Computed values

1. clean RuAl(110) slab, Ru atom (in C10H9Ru; bonded to 8 C, and to 2 Al and 2 Ru of the surface) of reacted RuCp2 (split into C10H9Ru (on Al and Ru) and H (on Ru)), at a coverage of 1.00/nm²: RPBE ΔSCF on r²SCAN+rVV10 geometries (remark: not checked against measurements; other products may be lower; less sure for a transition metal in a compound) core-level Ru 3d5/2 binding-energy shift (relative to Ru bonded to 10 C in gaseous RuCp2, after adding the adsorbate-free surface's work function) -1.03 eV
2. splitting of a free WSF4 molecule into neutral WF4 and S fragments: B2GP-PLYP-D3(BJ)//ωB97X-D3(BJ) (remark: not checked against measurements) ΔE_diss(0 K) 5.13 eV
3. reaction Mo((CH3)3CN)2* → Mo(CH3C(CH2)(CH3)N)((CH3)3CN)* + H* on Mo(110): rev-vdW-DF2 (remark: this method puts whole depositions too far uphill; a ligand is bound by another atom than usual) ΔE_rxn (species adsorbed separately) -0.70 eV
4. van der Waals stack of two oppositely oriented PtSe2 monolayers in the AbC AcB arrangement, under a normal load of 4 GPa, stacking sequence read from the bottom, uppercase = anion: rev-vdW-DF2 (remark: not checked against measurements) electrostatic potential difference (vacuum above minus vacuum below) 121.2 mV, rigid-layer shear mode frequency 26.3 1/cm, interlayer breathing mode frequency in the rigid-layer approximation 45.7 1/cm, avg. ESP at upper-layer atoms minus avg. ESP at lower-layer atoms 103.9 mV
5. formation of Ru(CH2CHCHCH2)(SiH3)2(CO)2 from Ru(CH2CHCHCH2)(CO)2 and Si2H6 by gas-phase oxidative addition: r²SCAN-D4//ωB97X-D3(BJ) (remark: the same calculation in ωB97M-V missed its lab check on transition metals' reaction enthalpies; the bond is only partly broken in the product) ΔrH(298 K) -129.1 kJ/mol
6. amorphous In-Zn oxide (In:Zn = 1:3), O atom (bonded to 2 In and 2 Zn; 3.41 Å from the defect) at interstitial H (charge -1; as H on metal; nearest metals Zn at 1.7 Å, In at 1.9 Å, Zn at 2.6 Å, Zn at 2.8 Å and Zn at 3.2 Å): r2SCAN meta-GGA (remark: such values missed their lab check; a learned potential made the glass; usually not the lowest form at this charge) NQCC C_Q for ¹⁷O 2.13 MHz, quadrupolar asymmetry 0.82
7. (0001)-oriented 4H-SiC in which every outermost silicon atom carries one hydrogen atom, etch step (*C)3SiH + CF3(g) → (*C)3Si• + CHF3(g) (CF3• taking H), supercell cross-section 0.98 nm²: RPBE//r²SCAN+rVV10 (remark: not checked against measurements; on the hexagonally stacked one of this polytype's two terraces) adsorption energy ΔE_ads of the unreacted species (more negative = more strongly bound) 0.09 eV, reaction energy from separated reactants to separated products -0.80 eV, ΔE_rxn from isolated reactants to adsorbed products (before desorption) -0.78 eV, desorption energy of the gas-phase product -0.02 eV
8. Mg-Hf codoped zincblende AlN with 16.7% and 16.7% of the cations replaced, respectively, zero pressure, one Al32Mg8Hf8N48 SQS: r²SCAN+rVV10 average effective coordination number of N 3.8, average bond length of N 1.943 angstrom
9. amorphous 2:1:2 indium-gallium-zinc oxide, Zn atom (with a share of the trapped electrons; neighbours O at 1.96, 1.99 and 2.08 Å; nearest metal Zn at 2.46 Å; 2.44 Å from the defect) at interstitial H (charge -1; as a hydroxyl; nearest metals Ga at 2.4 Å, Zn at 2.4 Å, Zn at 2.6 Å, Zn at 2.7 Å and Zn at 2.9 Å): r2SCAN meta-GGA (remark: such values missed their lab check; a learned potential made the glass; metals trap two of the electrons, and in HSE06 such forms are almost never as stable as charge +1; includes a lasting rearrangement of the glass) ⁶⁷Zn quadrupolar coupling constant C_Q 24.5 MHz, quadrupolar asymmetry 0.05
10. Cu(111) surface, no adsorbates or surface termination groups, reaction SiMe3(NMe2) → SiMe3* + NMe2* (dissociative adsorption), periodic surface cell, 0.88 nm²: r²SCAN+rVV10 transition-state Bader charge of the reacting Cu atom 0.21 e, transition-state Bader charge of the reacting Si atom 2.33 e, transition-state Bader charge of the reacting N atom -1.10 e
11. O vacancy near the interface of SiO2 on a Si0.75Ge0.25(001) layer strained to the Si lattice, 0.9 Å into the Si0.75Ge0.25 from interface 1, total charge 0, reaction: Si-Si + H2O → Si-OH + H-Si: HSE06 + transition-state theory with a kT/h prefactor (remark: one path at one site in one model; not checked against measurements) log₁₀ of the forward reaction rate (s⁻¹) including zero-point energy at 125 °C 2.5, log₁₀ of the forward reaction rate (s⁻¹) including zero-point energy at 400 °C 7.0, log10(k_rev/s⁻¹) with zero-point energy correction at 125 °C -6.9, log10(k_rev/s⁻¹) with zero-point energy correction at 400 °C 1.5
12. substrate-free Hf0.5Zr0.5O2 film with a thickness of 4 cation layers, cut parallel to the (001) plane of the polar Pca21 crystal, polar along c, Hf and Zr ordered in alternate layers, positive face carrying 1 extra OH⁻ and negative face 1 extra H⁺ per 26 Å²: r²SCAN+rVV10 (remark: not checked against measurements) polar displacement at the film centre normalised to bulk, projected on the bulk polarisation direction 112 %, magnitude of the lateral cation–anion polar displacement at the film's mid-thickness 0.031 angstrom, polar displacement of cations relative to anions at the film center, toward the positive surface 0.324 angstrom
13. a-HfO2 (6.7 OH/nm²), inhibitor layer of butyltrihydroxysilane (bound by Si(nBu)(OH)3 + OH* → SiC4H11O3* + H2O), grafting density 0.8 molecules/nm², 1.19 nm² simulation cell: r²SCAN+rVV10 (remark: one patch of a glass that a learned potential made; sensitive to the site; some protons have moved) top of the occupied states of the slab on the absolute (vacuum) energy scale -6.30 eV, E_CBM − E_vac of the slab -1.92 eV
14. CH3NC(CH3)NCH2 adsorbate on the Al/Sc-terminated Al3Sc(111) facet: detailed balance with unit sticking on RPBE//rev-vdW-DF2 (remark: the same calculation in rev-vdW-DF2 missed its lab check on binding energies) log10(k_des/s⁻¹) at 200 °C 1.4, log10(k_des/s⁻¹) at 300 °C 4.4, log10(k_des/s⁻¹) at 400 °C 6.5
15. gas-phase reaction CH2CHNH2 → C2H2 + NH3: r²SCAN+rVV10//PBE0-D3(BJ) (remark: not checked against measurements) ΔrH(298 K) 158.5 kJ/mol
16. amorphous 3:1:1 indium-gallium-zinc oxide, Ga atom (bonded to 4 O at 1.83 to 1.86 Å), quenched structure 2, no defects: r²SCAN with semicore states (remark: such values missed their lab check; a learned potential made the glass) ⁷¹Ga NMR quadrupolar coupling parameter C_Q 16.9 MHz
17. gas-phase reaction AuMe(PH3) → AuMe + PH3: r²SCAN-D4//PBE0-D3(BJ) (remark: this method missed its lab check) bond dissociation enthalpy at 298 K 149.4 kJ/mol
18. HCl-adsorbed a-Al2O3 (7.2 HCl/nm², initially bare surface), 1.11 nm^2 surface supercell: r²SCAN+rVV10 (remark: a rebuilt layer, which a real surface needn't reach; from a provisional projection; one patch of a glass that a learned potential made) mean ICOHP in the unmodified structure for the back bonds to Al that remain intact when surface O binds 1 added H and is lifted -7.73 eV, ⟨ICOHP⟩ of intact O–Al back bonds after modification (lifted surface O carrying 1 added H) -5.07 eV
19. bimolecular gas-phase insertion step SiCl2 + WOF4 → WO(SiCl2F)F3: PW6B95-D3(BJ)//ωB97X-D3(BJ) (remark: the same calculation in ωB97M-V missed its lab check on transition metals' reaction enthalpies) ΔrH(298 K) -144.7 kJ/mol
20. the gas-phase reaction SiH4 → SiH2 + H2: PBE0-D3(BJ) (remark: the same calculation in ωB97M-V missed its lab check; the saddle lies below the separated products) enthalpy of activation, ΔH‡, at T = 298 K for one step 222.5 kJ/mol, entropy of activation at 298 K and 1 bar (one step) 21 J/(mol K)
21. the aqueous cleavage of the Si-Si bond of SiH(OH)2-SiH3 (a cluster model of silicon) by OH⁻, 3 further explicit waters, etchant at 1 mol/L, associative path: DLPNO-CCSD(T)/CBS//B3LYP-D4 plus ωB97M-V/SMD solvation (remark: this method missed its lab check) product-complex free energy at 25 °C, referenced to the free reactants -123.3 kJ/mol
22. amorphous InGaZnO4 of low density (4.75 g/cm³), O atom (neighbours Zn at 1.90 Å (which has 4 O), In at 2.05 Å (4 O), In at 2.10 Å (5 O); 2.63 Å from the defect) at interstitial H (charge 0; as H on metal; nearest metals In at 1.8 Å, Ga at 3.0 Å, Ga at 3.6 Å, Zn at 3.6 Å and Zn at 4.3 Å): r2SCAN meta-GGA (remark: a learned potential made the glass; the structure isn't a minimum in HSE06; this form is never the stable one in HSE06) integrated s spin density within the atom's PAW sphere 0.004 electrons, p spin population ρp inside the atom's PAW sphere 0.149 electrons
23. first intermediate in the aqueous cleavage of the Si-O bond of Si(OH)2(O⁻)-OSiH3 (a cluster model of SiO2 in an alkali) by water (helped by H3PO4), 3 further explicit waters, etchant at 1 mol/L, associative path; at this point: adduct: B3LYP-D4/C-PCM length of the Si–O bond to the leaving group 1.714 angstrom
24. amorphous 2:2:1 indium-gallium-zinc oxide, In atom (bonded to 6 O at 2.00 to 2.44 Å), quenched structure 1, no defects: r2SCAN meta-GGA (remark: such values missed their lab check, which had only other elements; a learned potential made the glass) ¹¹⁵In quadrupolar coupling constant C_Q 218 MHz, quadrupolar asymmetry 0.58